First-principles data

At the r²SCAN+D3(BJ) level, BaTl<sub>2</sub>O<sub>2</sub> [R-3m, #166] shows a second-order elastic constant C<sub>44</sub> of 18.17 GPa and a Poisson's ratio ν<sub>H</sub> in the Hill approximation of 0.322. At the PET-OMAD-S (machine-learned potential) level, Pd7CuAs2 [I4/mmm] shows a second-order elastic constant C<sub>44</sub> of 64.85 GPa, a Poisson's ratio ν<sub>H</sub> in the Hill approximation of 0.366, an aggregate compressional wave velocity V<sub>P</sub> of 4.689 km/s, a polycrystalline shear wave velocity of 2.153 km/s and an elastic-constant Debye temperature T<sub>D</sub> of 290.5 K. At the MACE-MPA-0 (machine-learned potential) level, Ni<sub>2</sub>AuInSb [P3m1, #156] shows a second-order elastic constant C<sub>44</sub> of 37.46 GPa, a Poisson's ratio ν<sub>H</sub> in the Hill approximation of 0.337, an aggregate compressional wave velocity V<sub>P</sub> of 3.877 km/s, a polycrystalline shear wave velocity of 1.923 km/s and an elastic-constant Debye temperature T<sub>D</sub> of 247.6 K. At the PET-OMat-S (machine-learned potential) level, GaGe<sub>2</sub>Sb [I-42d, #122] shows a second-order elastic constant C<sub>44</sub> of 35.80 GPa, a Poisson's ratio ν<sub>H</sub> in the Hill approximation of 0.245, a hardness (Vickers, empirical estimate) of 4.209 GPa, an aggregate compressional wave velocity V<sub>P</sub> of 4.007 km/s, a polycrystalline shear wave velocity of 2.330 km/s and an elastic-constant Debye temperature T<sub>D</sub> of 255.8 K. At the HSE06 level, zircon-type ScAsO4 [I41/amd] shows a second-order elastic constant C<sub>44</sub> of 85.48 GPa, a Poisson's ratio ν<sub>H</sub> in the Hill approximation of 0.295, an aggregate compressional wave velocity V<sub>P</sub> of 7.725 km/s, a polycrystalline shear wave velocity of 4.162 km/s and an elastic-constant Debye temperature T<sub>D</sub> of 610.9 K. According to PET-OMat-S (machine-learned potential), Y<sub>5</sub>InSe<sub>4</sub> [I4/m, #87] has a second-order elastic constant C<sub>44</sub> of 19.78 GPa, a Poisson's ratio ν<sub>H</sub> in the Hill approximation of 0.282, an aggregate compressional wave velocity V<sub>P</sub> of 4.354 km/s, a polycrystalline shear wave velocity of 2.401 km/s and an elastic-constant Debye temperature T<sub>D</sub> of 271.0 K. At the MEAM (force field) level, Fe<sub>2</sub>CoNi<sub>4</sub> [R3m, #160] shows a second-order elastic constant C<sub>44</sub> of 64.04 GPa, a Poisson's ratio ν<sub>H</sub> in the Hill approximation of 0.321, an aggregate compressional wave velocity V<sub>P</sub> of 5.852 km/s, a polycrystalline shear wave velocity of 3.003 km/s and an elastic-constant Debye temperature T<sub>D</sub> of 447.0 K. According to SevenNet-l3i5 (machine-learned potential), ScTi<sub>3</sub>Co<sub>6</sub>Ni<sub>2</sub> [R3m, #160] has a second-order elastic constant C<sub>44</sub> of 52.35 GPa, a frequency of the highest optical mode at Γ in the computed cell of 357.7 cm-1, a Poisson's ratio ν<sub>H</sub> in the Hill approximation of 0.341, an aggregate compressional wave velocity V<sub>P</sub> of 5.673 km/s, a polycrystalline shear wave velocity of 2.784 km/s and an elastic-constant Debye temperature T<sub>D</sub> of 400.2 K. At the PET-OMat-S (machine-learned potential) level, YZn2Ga [P63/mmc] shows a second-order elastic constant C<sub>44</sub> of 38.38 GPa, a Poisson's ratio ν<sub>H</sub> in the Hill approximation of 0.333, an aggregate compressional wave velocity V<sub>P</sub> of 4.003 km/s, a polycrystalline shear wave velocity of 2.003 km/s and an elastic-constant Debye temperature T<sub>D</sub> of 250.4 K. At the PET-OMAD-S (machine-learned potential) level, La<sub>3</sub>Ag<sub>2</sub>Al<sub>7</sub> [R-3m, #166] shows a second-order elastic constant C<sub>44</sub> of 32.43 GPa, a frequency of the highest optical mode at Γ in the computed cell of 325.8 cm-1, a Poisson's ratio ν<sub>H</sub> in the Hill approximation of 0.301, an aggregate compressional wave velocity V<sub>P</sub> of 4.496 km/s, a polycrystalline shear wave velocity of 2.400 km/s and an elastic-constant Debye temperature T<sub>D</sub> of 291.7 K. According to SevenNet-l3i5+D3(BJ) (machine-learned potential), Sr<sub>2</sub>CaO<sub>3</sub> [P-3m1, #164] has a second-order elastic constant C<sub>44</sub> of 66.25 GPa, a Poisson's ratio ν<sub>H</sub> in the Hill approximation of 0.230, an aggregate compressional wave velocity V<sub>P</sub> of 6.124 km/s, a polycrystalline shear wave velocity of 3.627 km/s and an elastic-constant Debye temperature T<sub>D</sub> of 474.7 K. At the MACE-MPA-0 (machine-learned potential) level, Pd<sub>3</sub>Si [I-4, #82] shows a second-order elastic constant C<sub>44</sub> of 40.87 GPa and a Poisson's ratio ν<sub>H</sub> in the Hill approximation of 0.415.